Calculated properties

Compound	System	Functional	Average length of the Ce–C bonds [Å]	Shortest intermolecular carbon–hydrogen contact distance [Å]	min. intermol. H-H dist. [Å]	min. intermol. C-C dist. [Å]
solid Ce(C5HMe4)3 (C5HMe4 has SMILES Cc1c(C)c(C)[cH-]c1C)	molecular solid, space group: R-3, formula units per primitive cell: 2	rev-vdW-DF2	2.838	2.67	2.21	3.59